Formula & Symmetry & System & expt. & Theory & Result \\
\hline
PbHg$_2$Sc$_3$Hf$_3$N$_5$ & P3m1, trigonal & - & - & PBEsol & ρ 10.81 g/cm3; energy relative to the most stable decomposition products 53 meV/atom \\
Li2CuGeS4 & I-42m & (103) surface & - & r2SCAN & E$_{surf}$ 0.40 J/m² \\
Zn$_6$CF$_{16}$ & I$\bar{4}$3m, cubic & - & - & r2SCAN & heat of formation -2.30 eV per atom \\
Gd2S3-type Y2O3 & Pnma & - & - & r2SCAN & hole self-trapping energy 0.57 eV; STH level depth 1.86 eV \\
La6Co11Ga3 & I-42m & - & - & r2SCAN+rVV10 & heat of formation -0.19 eV per atom \\
In15GaS16 & Pm & (10-1) surface & - & r2SCAN+rVV10 & E$_{surf}$ 0.73 J/m² \\
AlRuF6 & P21/c & - & - & r2SCAN & ρ 4.42 g/cm3; cohesive energy E$_c$ 4.73 eV per atom \\
La$_3$Ga$_3$Al$_2$HfO$_{14}$ & P321, trigonal & (10$\bar{1}$0)-oriented surface, against: SiC & - & HSE06, as a correction to r2SCAN & ionization energy (HSE06) 7.43 eV; HSE06 electron affinity 1.44 eV \\
Ga$_2$BiSb & I$\bar{4}$2d, tetragonal & - & - & r2SCAN+rVV10 & elongation of the crystal's equilibrium form 1.01; Wulff shape flatness 1; mean specific surface energy of the Wulff polyhedron 0.62 J/m²; formation energy ΔE$_f$ for a 5 nm crystallite 0.047 eV per atom; equilibrium crystal shape (ECS) sphericity Ψ 0.96 \\
Zr6Ga3Si & Amm2 & - & - & r2SCAN & ρ 6.63 g/cm3; energy relative to the most stable decomposition products -1 meV/atom; cohesive energy E$_c$ 5.44 eV per atom; DOS at the Fermi level 0.65 per eV per atom \\
KCa$_2$Au$_4$ & I4/mmm, tetragonal & - & - & PBEsol & bulk modulus 40 GPa \\
SrPb$_2$S$_3$ & C2/m, monoclinic & point defect $\mathrm{v_{S}}^{0}$ & - & r2SCAN+rVV10 & ΔM$_{tot}$ per vacancy 0.00 μB \\
K$_4$Mg$_2$OSe$_3$ & Cm, monoclinic & - & - & r2SCAN & heat of formation -1.55 eV per atom \\
MgH$_2$ & P$\bar{3}$m1, trigonal & - & MgH2 (P42/mnm): formation enthalpy = -75.3 kJ/mol (298.15 K) & r2SCAN & heat of formation -0.19 eV per atom \\
ordered Mg$_{0.2}$Hg$_{0.8}$S & I$\bar{4}$, tetragonal & - & - & r2SCAN+rVV10 & net spin moment 0.00 μ_B/atom \\
ZnBe3Te4 & Pmn21 & Sb on Te's site & - & r2SCAN, against HSE06's band edges & dopant acceptor ionisation energy from the valence-band edge 0.49 eV; energy separation between the deepest defect level and the nearest band edge 0.49 eV \\